Simulation summary

Crystal	System	Functional	Remark	Initial-state O 1s binding-energy shift (relative to its element's mean in the defect-free film) [eV]	Initial-state O 1s binding-energy shift (relative to the same atom without the defect) [eV]
low-density a-InGaZnO4 (ρ = 5.24 g/cm³)	O atom (bonded to 2 In and 2 Zn; 2.44 Å from the defect) at interstitial H (charge -1; as H on metal; nearest metals Zn at 1.8 Å, In at 1.9 Å, Zn at 2.7 Å, Ga at 2.7 Å and In at 2.8 Å)	r2SCAN	not checked against measurements; a learned potential made the glass; usually not the lowest form at this charge; includes a lasting rearrangement of the glass; without the cell's charged background, about 0.2 eV higher per unit of positive charge; with the core hole its sign may differ	0.07	-0.26